Computed values

Sulfur on the molybdenum site in 2H-MoS$_{2}$ (P6$_{3}$/mmc) was studied in r²SCAN+rVV10 with HSE06 band edges, where its transition level above valence band (0/-1) equals 0.80 eV, its transition level below conduction band (0/-1) equals 0.68 eV, its transition level above valence band (-1/-2) equals 1.41 eV and its transition level below conduction band (-1/-2) equals 0.07 eV.
Within HSE, an Ag$_{2}$Te$_{4}$O$_{11}$(010) slab (P$\bar{1}$) (outermost layer 2 O, subsurface O, from the bulk band edges) is found to have an ionization energy of 7.0 eV.
Within r²SCAN+rVV10 with HSE06 band edges, chlorine replacing oxygen in leiteite (ZnAs$_{2}$O$_{4}$) (site 4e, (x, y, z) = (0.01, 0.23, 0.81), μ limit with the lowest defect E$_{form}$) is found to have a formation energy with Fermi level in mid gap of 1.29 eV.
A neutral missing palladium atom in Pd$_{3}$Bi$_{2}$S$_{2}$ (C2/m) (4g position, fractional coordinates 0, 0.22, 0, Pd-rich chemical potential) was studied in r²SCAN, where its unrelaxed formation energy equals 1.36 eV and its change of net moment equals 0.0 μB.
Within r²SCAN, an YSi$_{3}$(001) slab (I4/mmm) (outermost layer 2 Y, subsurface Y) is found to have a work function of 2.9 eV.
a LaRh$_{2}$Si$_{2}$N(103) slab (I4/mmm) (outermost layer a half layer of N, subsurface Rh) was studied in r²SCAN, where its outer atoms move out from slab middle (N) equals -0.68 Å.
The (101) surface of chalcopyrite TlCuS2 (I-42d) (ending in half a plane of S over Cu) was studied in r²SCAN, where its surface energy equals 0.5 J/m2.
A neutral missing tin atom in ordered Sn$_{0.5}$Ge$_{0.5}$O$_{2}$ (Cmmm) (in the tin-rich limit) was studied in r²SCAN, where its defect formation energy equals 11.0 eV.
a Ba$_{3}$AlO(111) slab (Pm$\bar{3}$m) (outermost layer Ba$_{3}$Al, subsurface O) was studied in r²SCAN+rVV10, where its work function equals 2.9 eV.
Within r²SCAN+rVV10, the (10-11) surface of AgInTeSe (R3m) (ending in Ag over Te) is found to have a work function of 5.3 eV.
Li migration by the vacancy mechanism in ZnS (zinc-blende, on Zn's site, paired with a vacancy of Zn, charge -3) was studied in HSE (remark: The guest and the vacancy have formal charges of one sign, so they may repel, and be kept together only by the definition; this method missed its lab check), where its migration barrier (in all three dimensions) equals 1.18 eV.
Within r²SCAN with HSE06 band edges, a missing phosphorus atom in ordered BeSn$_{0.5}$Ge$_{0.5}$P$_{2}$ (I$\bar{4}$) (in the growth environment that most promotes this defect) is found to have a formation energy with Fermi level in mid gap of 1.86 eV.
Within r²SCAN with HSE06 band edges, a native silicon interstitial in monoclinic ZnSiO$_{3}$ pyroxene (remark: further charges may be stable) is found to have a transition level above valence band (+4/+2) of 3.01 eV, a transition level below conduction band (+4/+2) of 2.53 eV, a transition level above valence band (+2/0) of 4.24 eV and a transition level below conduction band (+2/0) of 1.30 eV.
Within r²SCAN+rVV10, an ordered W$_{0.25}$Mo$_{0.75}$Se$_{2}$(0001) slab (P$\bar{6}$m2) (outermost layer Se, subsurface Mo, Se, Se, Mo, Se, Se and Mo, from the bulk band edges) is found to have an electron affinity of 4.2 eV.
Within r²SCAN with HSE06 band edges, zirconium on the titanium site in ordered PbZr$_{0.5}$Ti$_{0.5}$O$_{3}$ (R3m) (in the growth environment that most promotes this defect) is found to have a formation energy with Fermi level at valence band top (charge +2) of 0.51 eV, a formation energy with Fermi level at valence band top (charge +1) of -0.17 eV and a formation energy with Fermi level at valence band top (charge 0) of 0.05 eV.
Within HSE, a hydrogen interstitial defect in Ca$_{2}$ZnN$_{2}$ (I4/mmm) is found to have a transition level above valence band (+1/-1) of 1.21 eV and a transition level below conduction band (+1/-1) of 0.44 eV.